Computed values

Task: estimate the r²SCAN result for Cr2Rh2C (space group R-3m).
Answer: mean atomic volume 11 Å³ per atom

Q: What does GGA-PBEsol give for Mg2RhCoSb2 (space group Ibam)?
A: The mean atomic volume is 18 Å³ per atom.

Task: estimate the GGA-PBEsol result for Si on the C site (Si_C) in Ti3CN2 (space group P21/m) (1 in every 4 substituted).
Answer: ΔE_sub 4.3 eV

Q: What does MACE-MPA-0 (machine-learned potential) give for a neutral In-on-Tl antisite in RbTlIn2I4 (space group P2/m) (32-atom cell, from the pure elements)?
A: The ΔE_f is 0.4 eV.

Task: estimate the LDA result for Sc on the Hf site (Sc_Hf) (site 2 of 3) in Hf3TaAl2C2 (space group P3m1) (1 in every 12 substituted) (remark: doubtful: it includes the strain energy of another functional's geometry).
Answer: ΔE_sub 0.5 eV

Q: What does r²SCAN give for CoPtCu (space group I4mm)?
A: The electronic density of states near the Fermi level (within about 0.2 eV) is 0.548 states/eV per atom, the ⟨v_F⟩ is 4.617 10⁵ m/s, the spin polarization near E_F is -43.77 % and the maximum site-projected spin moment is 2.113 Bohr magnetons.

Task: estimate the HSE result for a film with its surfaces parallel to the (101) planes of VCu2 (slab thickness ca. 10 Å, Miller indices {331} in the underlying cubic lattice, Ni substitution at the outermost Cu positions).
Answer: calculated VBM–CBM gap 0.0 eV

Task: estimate the r²SCAN result for the (11-20) surface plane of TaWN2 (space group P3m1) (slab thickness = 4.5 Å) (remark: doubtful: the cells may differ in a second way, such as a distortion that only some of them made, so their differences needn't come from the stated change).
Answer: γ_surf 1.4 J/m^2

Task: estimate the HSE result for N on the O site (N_O) (site 2 of 2) in a sheet of MoO2Cl2 (molybdenum dioxydichloride) (12.5% N substitution).
Answer: calculated largest energy gap near the Fermi level 1.882 eV, calculated electronic gap between occupied and empty levels 1.392 eV, total spin moment m_s of the cell 1 Bohr magnetons and maximum site-projected spin moment 0.385 Bohr magnetons

Task: estimate the PET-OMat-S (machine-learned potential) result for W2MoCo3 (space group Pmm2).
Answer: Voigt–Reuss–Hill shear modulus 75.06 GPa, modulus of elasticity (Hill average) 204.7 GPa, Voigt-Reuss-Hill Poisson ratio ν_VRH 0.363, longitudinal wave velocity of the polycrystalline aggregate 5.114 km s⁻¹, polycrystalline transverse sound velocity 2.369 km s⁻¹ and Debye temperature from elastic constants 335.7 K

Q: What does BEEF-vdW give for LuAu4 (space group I4/m) (remark: doubtful: it includes the strain energy of another functional's geometry)?
A: The ΔE_f is -0.5 eV per atom.

Task: estimate the r²SCAN result for the (11-20) surface plane of YTlSeTe (space group P-6m2) (slab thickness = 8.4 Å).
Answer: ionization energy 4.8 eV